Computed values

Compound, Symmetry, Case, Theory, Remark, Result
Fe3Ir, "Pmmn, #59", -, r²SCAN + spin-orbit coupling, -, MAE/V 5.83 MJ/m³; magnetocrystalline anisotropy (MCA) 0.61 meV per magnetic atom
Sb2SiV4, "I4/mcm, #140", -, DFT (r2SCAN), "The state that began with all its spins parallel has lost its moments, and lies 89 meV per spin above this order in r2SCAN, which is far less than parallel spins do in the model. So its spins don't follow the model, and none of these values can be relied on", lowest spin-wave speed c_min 49 km/s
O4Sr2Tc, "I4/mmm, #139", -, r²SCAN + spin-orbit coupling, -, MAE/V 0.0070 MJ/m³; magnetocrystalline anisotropy (MCA) 0.0043 meV per magnetic atom
post-perovskite calcium stannate, -, holes, HSE06 + spin-orbit coupling, -, Seebeck coefficient S at T = 900 K and doping concentration 1e+18 cm⁻³ 894 uV/K; Seebeck coefficient S at T = 900 K and doping concentration 1e+19 cm⁻³ 695 uV/K; Seebeck coefficient S at T = 900 K and doping concentration 1e+20 cm⁻³ 497 uV/K; Seebeck coefficient S at T = 900 K and doping concentration 1e+21 cm⁻³ 300 uV/K
AuCa2Ga4Ir3, "P-4m2, #115", -, DFT (r2SCAN), -, Vzz at the Au nucleus 25.4 ×10²¹ V/m²; η of the EFG at Au 0.00
Fe2IrPt, P4/mmm, 193Ir Mössbauer spectrum, DFT (r2SCAN), -, ΔEQ(Ir) 0.91 mm/s; Vzz at the Ir nucleus 5.88 ×10²¹ V/m²; η of the EFG at Ir 0.00
WTcIr2, Cmcm, 193Ir Mössbauer spectrum, DFT (r2SCAN), -, ΔEQ(Ir) -1.28 mm/s; Vzz at the Ir nucleus -7.83 ×10²¹ V/m²; η of the EFG at Ir 0.60
AuHK2, "Cmcm, #63", 197Au Mössbauer spectrum, r²SCAN+rVV10, -, ΔEQ(Au) 2.06 mm/s; Vzz at the Au nucleus 19.4 ×10²¹ V/m²; η of the EFG at Au 0.09
W3Ru3Ir2, Pmmm, 193Ir Mössbauer spectrum, DFT (r2SCAN), -, ΔEQ(Ir) 0.13 mm/s; Vzz at the Ir nucleus 0.85 ×10²¹ V/m²; η of the EFG at Ir 0.36
Sc3PtZn, Cmcm, -, DFT (r2SCAN), -, Vzz at the Pt nucleus -0.85 ×10²¹ V/m²; η of the EFG at Pt 0.60
CrSe3Sn, "R-3, #148", -, r²SCAN + spin-orbit coupling, -, local orbital moment on Cr for spin quantisation along the c axis -0.010 μ_B; orbital magnetic moment of chromium with spins along the a axis 0.002 μ_B
O12SnV4, "C2, #5", at 300 K, DFT (r2SCAN), -, a-axis κph within one 100 nm crystallite 1.2 W m-1 K-1; intragrain lattice thermal conductivity along b for a grain size of 100 nm 1.1 W m-1 K-1; κL ∥ c (within one 100 nm grain) 1.9 W m-1 K-1
GaInO3 II, -, -, DFT (r2SCAN), -, temperature derivative of thermal pressure in the a direction at 300 K 3.6 MPa/K; thermal pressure slope ∂Pth/∂T along b at 300 K 3.6 MPa/K; c-axis thermal pressure coefficient at 300 K 2.5 MPa/K
Fe15Ir, Pm-3m, -, DFT (r2SCAN), -, position of the lowest plasmon resonance 16.06 eV
AcCrOsO6, P312, -, r²SCAN+U, -, Vzz at the Os nucleus -19.9 ×10²¹ V/m²; η of the EFG at Os 0.20; Os quadrupolar coupling constant CQ (absolute value) 413 MHz; max. NQR freq. (Os) 208 MHz
Au2F8Zn, "P4/mcc, #124", -, DFT (r2SCAN), -, Vzz at the Au nucleus -23.8 ×10²¹ V/m²; η of the EFG at Au 0.15